Computed values

Q: What does r²SCAN-D4//ωB97X-D3(BJ) give for gaseous Si(NH2)4 (name: tetraaminosilane) (remark: not checked against measurements)?
A: The vertical ionization energy is 8.37 eV and the IE_ad is 8.04 eV.

Q: What does PBEsol give for Ruddlesden-Popper-type Ba3Hf2O7 ((001) film at +2% biaxial strain, space group Cmcm, the ideal Ruddlesden-Popper cell's axes a ≤ b) (remark: not checked against measurements; functionals give different space groups)?
A: The cell parameter a is 4.239 Å, the lattice parameter b is 4.239 Å, the c is 21.360 Å, the volume per formula unit is 191.95 Å³ and the average cation–anion–cation bond angle between linked octahedra is 176.6 degrees.

Task: estimate the LAK on r²SCAN geometries result for an O atom (bonded to 1 In, 1 Ga and 1 Zn; 3.04 Å from the defect) at an O vacancy holding one H (charge +1; as H on metal; the missing O was bonded to 2 In, 1 Ga and 1 Zn; nearest metals Zn at 1.9 Å, In at 2.2 Å, Ga at 2.4 Å, In at 2.6 Å and Zn at 3.1 Å) in amorphous In-Ga-Zn oxide (In:Ga:Zn = 2:1:2) (remark: such values missed their lab check; a learned potential made the glass; the sign means little, as η is near 1).
Answer: ¹⁷O quadrupolar coupling constant C_Q 3.92 MHz

Q: What does B3LYP-D4/C-PCM give for the aqueous cleavage of the Si-O bond of Si(OSiH3)(OH)2-OSiH3 (a cluster model of SiO2) by water (helped by NH4⁺) (explicit solvation by 3 further H2O, 1 mol dm⁻³ etchant, by an associative mechanism) (remark: this method missed its lab check)?
A: The increase in Gibbs energy at 25 °C across the pair of points setting the barrier in ωB97M-V is 103.0 kJ mol⁻¹.

Task: estimate the PBE0-D3(BJ)//ωB97X-D3(BJ) result for the reaction MgCl(NCO)(g) → Mg(NCO)(g) + Cl(g) (remark: not checked against measurements).
Answer: bond dissociation energy at 0 K 4.62 eV

Q: What does PBEsol give for Ca replacing Hf (CaHf) in m-hafnium dioxide (in the q = -2 charge state)?
A: The Ca self-force constant along the softest principal axis is 12.0 eV/Å², the Ca self-force constant in the principal direction of intermediate stiffness is 14.2 eV/Å² and the maximum principal value of the onsite force-constant tensor Φ_ii of the calcium atom is 15.2 eV/Å².

Task: estimate the r²SCAN+rVV10 result for W(CO)6 adsorbed on the clean RuAl(110) surface (undissociated, 1.00 molecules/nm²) (remark: at best metastable, as a reacted form is lower in r2SCAN+rVV10).
Answer: deformation energy of the surface 0.54 eV, deformation energy of the adsorbate 4.57 eV, interaction energy of the deformed adsorbate and surface -8.85 eV and non-local van der Waals contribution to the adsorption energy -0.96 eV

Q: What does PBEsol with spin-orbit coupling give for an α-In2Se3-type monolayer of Ga2S3 in its polar form (the polar form is taken with its fourfold metal below and sixfold above, doped by two symmetric gates, carriers at 300 K, atoms held fixed) (remark: not checked against measurements; rough if the carriers fill a light pocket)?
A: The E_F relative to the VBM (p_s = 10×10¹³ cm⁻²) is -52 meV, the E_F relative to the VBM (p_s = 3×10¹³ cm⁻²) is 4 meV, the E_F relative to the VBM (p_s = 1×10¹³ cm⁻²) is 39 meV, the Fermi energy minus conduction-band-edge energy for a 2D electron concentration of 1×10¹³ cm⁻² is -6 meV and the Fermi energy minus conduction-band-edge energy for a 2D electron concentration of 3×10¹³ cm⁻² is 48 meV.

Task: estimate the ωB97M-V result for the gas-phase reaction Zr(iPr)4 → ZrH(iPr)3 + propene.
Answer: transition-state imaginary wavenumber (magnitude) 284 1/cm, C-H distance of the breaking bond at the TS 1.877 Å, Zr-C distance of the breaking bond at the TS 2.518 Å and transition-state Zr-H bond length (bond being formed) 1.902 Å

Task: estimate the r²SCAN+rVV10 result for the reaction O-H* + TiCl4 → O-TiCl3* + HCl at a full inhibitor layer of acetic acid (bound by AcOH + OH* → C2H3O2* + H2O; 4.1 per nm²), less one molecule per cell, on amorphous TiO2 with 4.1 OH per nm² (1.46 nm² cell) (remark: one patch of a glass that a learned potential made).
Answer: q_Bader of the reacting O atom at the transition state -1.19 e, q_Bader of the reacting H atom at the transition state 0.56 e, q_Bader of the reacting Ti atom at the transition state 2.10 e and q_Bader of the reacting Cl atom at the transition state -0.65 e

Q: What does RPBE give for Mn at the Σ11 (113)[1-10] symmetric tilt grain boundary of fcc Ir (one solute per 0.86 nm² of boundary area) (remark: only its sign in r2SCAN was checked against measurements)?
A: The Rice-Wang ΔW_sep per solute, most favorable free-surface site on either side of the fracture (< 0 embrittling) is -0.19 eV.

Q: What does optB88-vdW//rev-vdW-DF2 give for cyclo[CCCH2CHCHCHCHCH]* → cyclo[CCCHCHCHCHCHCH]* + H* on Si-terminated IrSi(011) (b < a < c) (remark: the same calculation in rev-vdW-DF2 missed its lab check; the barrier may be far too high, as the path may not begin at the reactant's lowest pose)?
A: The energy barrier for the surface reaction from the adsorbed initial state is 1.62 eV.

Q: What does PBE0-D3(BJ)//ωB97X-D3(BJ) give for the gas-phase ion-pair formation e⁻ + BH2Ph → BH2⁺ + Ph⁻ + e⁻ (remark: not checked against measurements)?
A: The thermochemical onset at 0 K is 12.54 eV.

Q: What does PBE0-D3(BJ)//ωB97X-D3(BJ) give for ion-pair production in the gas phase (e + AlCl2(OH) → AlCl2⁺ + OH⁻ + e) (remark: not checked against measurements)?
A: The thermochemical onset at 0 K is 11.53 eV.

Q: What does r2SCAN give for an unsupported Ø 0.47 nm nanowire with [100] axial orientation, made of titanium disilicide (TiSi2) (Fddd) (a < b < c setting, 6 atoms per wire unit cell, composition Ti2Si4, T = 300 K, transport along the wire axis) (remark: not checked against measurements; partly reconstructed from the ideal cut; magnetic here, unlike the bulk, perhaps spuriously; another spin state competes; gapped, so only thermal carriers conduct and the value is very unsure)?
A: The conductance in the ballistic limit is 0.0034 G₀, the ballistic conductance per unit area is 0.0015 ×10¹⁵ S/m², the ballistic conductance per unit area relative to bulk is 0.0022 and the conductivity relative to bulk at the same constant relaxation time is 0.0005.

Task: estimate the rev-vdW-DF2 result for the reaction CH3CH2C(O)CHCHC* → CH3CHC(O)CHCHC* + H* on Rh(211).
Answer: length of the breaking C-H bond in the transition state 1.49 Å, rigid-slab imaginary frequency at the first-order saddle point, given as a positive number 797 1/cm, net atomic Bader charges summed over the adsorbate in the transition state -0.77 e and ZPE correction to the forward barrier -0.19 eV

Task: estimate the HSE06 result for the polar Pca2₁ phase of HfO2 with 12.5 cat.% Tb and compensating vacancies on 3.12% of O sites (zero external stress, random alloy modelled by one Hf28Tb4O62 SQS) (remark: not checked against measurements).
Answer: unit-cell parameter a 5.268 Å, lattice constant b 5.079 Å and lattice parameter c 5.131 Å

Task: estimate the optB88-vdW//PBE0-D3(BJ) result for the gas-phase reaction CH2CHCCH → CHCCCH + H2 (remark: not checked against measurements).
Answer: molar reaction enthalpy at 298 K 157.5 kJ mol⁻¹

Task: estimate the PBE0-D3(BJ) on r²SCAN+rVV10 geometries result for one triplet O2 molecule in amorphous SiO2 of low density (at one cell's lowest site, centred 3.25 Å from the nearest atom of the undisturbed glass, closest contact O to O 3.19 Å) (remark: not checked against measurements; the glass is a bond-switching model; the search can miss sites where the gas takes an electron or reacts).
Answer: solution energy E_sol (gas-phase reference, negative = bound) -0.21 eV

Task: estimate the PW6B95-D3(BJ)//ωB97X-D3(BJ) result for the encounter complex of Zn(C2H5)2 and (CH3)2NNH2 in the gas-phase protolysis yielding Zn(CH3N(CH3)NH)(C2H5) and C2H6 (singlet state) (remark: not checked against measurements).
Answer: enthalpy relative to the separated reactants at 298 K -40.2 kJ mol⁻¹

Task: estimate the HSE06 result for Pt on a lattice site adjacent to a F interstitial defect (Pt_Si–F_i) in diamond cubic silicon (Fd-3m) (charge 0, spin 1/2, about Cs symmetry, nucleus: Si with 4 Si at 2.33 to 2.36 Å, 3.86 Å from the atom with the most spin, mean of 2 alike) (remark: sensitive to the k-mesh; the isotropic part lacks core polarization).
Answer: ²⁹Si Fermi contact term -21.7 MHz and anisotropic HF interaction constant b for ²⁹Si (defined by A∥ = a + 2b) -3.12 MHz

Task: estimate the r2SCAN result for wz-GaN:Li,Zr with 4.17% Li and 8.33% Zr as percentages of all cation sites (fully relaxed, single Ga42Zr4Li2N48 SQS, single domain) (remark: not checked against measurements).
Answer: C11 314 GPa, C12 126 GPa, C13 101 GPa, C33 327 GPa and C44 85 GPa

Q: What does scalar-relativistic CCSD(T) give for a pair of neutral Fe and Te atoms in vacuum (energies in the center-of-mass system, classical scattering by the repulsive branch of the lowest state identified) (remark: not checked against measurements; less sure, as one determinant describes the pair poorly)?
A: The σ_MT(E = 100 eV) is 4.48 Å², the σ_MT(E = 300 eV) is 2.82 Å², the σ_MT(E = 1000 eV) is 1.50 Å² and the σ_MT(E = 3000 eV) is 0.792 Å².

Q: What does optB88-vdW//rev-vdW-DF2 give for MoO2Cl2* → MoOCl2* + O* on Mo(110) precovered with 6.2 O/nm² (simulation cell of 1.12 nm² in the surface plane) (remark: the same calculation in rev-vdW-DF2 missed its lab check on clean surfaces' barriers; the layer rearranges into a higher form than its reference, and a lower one may exist; an adsorbed state may be short-lived; it may split as it lands)?
A: The energy barrier for the surface reaction from the adsorbed initial state is 0.67 eV.

Q: What does PBEsol give for substitutional Ca on the Si sublattice paired with a single Si vacancy in calcium monosilicide (CaSi) (Cmcm) (remark: not checked against measurements)?
A: The binding energy of the complex for Si vacancy and Ca on Si's site (positive if bound) is 1.18 eV.

Q: What does rev-vdW-DF2 give for a 2-atom molybdenum cluster supported on bare β-Si3N4(0001) (unreacted with the surface) (remark: the same calculation in r2SCAN+rVV10 missed its lab check; an atom lies within the surface; the surface is metastable, as it has a lower form; the flat form isn't level)?
A: The energy of the heaped or upright form less the flat-lying form is -0.53 eV.

Q: What does r2SCAN give for hydrogen interstitial (H_i) in amorphous In-Zn oxide with In:Zn = 1:1 (charge -1, with H bonded to Zn at 1.65 Å, In at 1.93 Å, Zn at 2.18 Å, and 2.57 Å from the nearest O) (remark: a learned potential made the glass; this method's wavenumbers just missed their lab check)?
A: The highest H vibrational frequency in the harmonic approximation is 1565 1/cm and the QTAIM charge of H is -0.44 e.

Task: estimate the HISS result for an N dangling bond (backed by three Ga) near the interface of Si3N4 on the polar faces of GaN (0.8 Å into the GaN from interface 2, the N face, (000-1), of GaN against Si3N4, total charge +1, reaction: N-H + H on an anion → bare N + H2) (remark: one path at one site in one model; a doubtful saddle; no saddle lies above both ends; a lower spin state wasn't relaxed; not checked against measurements).
Answer: forward barrier height 5.84 eV

Task: estimate the ωB97X-D3(BJ) result for gaseous Ge(OH)(dmap)⁺ (doublet, cation of: (1-dimethylamino-2-propoxo)(hydroxo)germanium).
Answer: minimum center–ligand bond length r(Ge–O) 1.756 Å, largest Ge–O separation between centre and ligand 1.762 Å, r(Ge-N) 2.018 Å, smallest N–Ge–O valence angle 91 degrees, widest angle at germanium between Ge–N and Ge–O bonds 101 degrees and O–Ge–O valence angle 114 degrees

Q: What does RPBE//rev-vdW-DF2 give for the fragmentation of cyclo[CH(SiCl2)CHCHCHCH] into Cp and SiCl2 (all species adsorbed) on the (210) plane of TiSi (Si termination, axes ordered b < c < a) (remark: not checked against measurements)?
A: The reaction energy E_rxn, non-interacting separate adsorbates is -0.28 eV.

Q: What does r2SCAN give for an O atom (bonded to 2 In, 1 Ga and 1 Zn; 3.20 Å from the defect) at an O vacancy (charge 0; the missing O was bonded to 1 In, 1 Ga and 2 Zn; nearest metals Ga at 1.5 Å, Zn at 1.7 Å, In at 2.3 Å, Zn at 2.6 Å and Zn at 3.3 Å) in amorphous form of InGaZnO4 (remark: not checked against measurements; a learned potential made the glass; with the core hole its sign may differ)?
A: The O 1s binding energy shift in the initial-state approximation, relative to the O mean in the pristine film is 0.79 eV and the O 1s binding energy shift in the initial-state approximation, relative to the same atom without the defect is 0.04 eV.

Task: estimate the LDA on PBEsol geometries result for Si lattice sites left vacant at random in dizirconium silicide (Zr2Si) (I4/mcm) (6.2 defects per 100 lattice sites, i.e. 19% of the Si sublattice).
Answer: Fermi-level DOS per atom 0.62 states/(eV atom)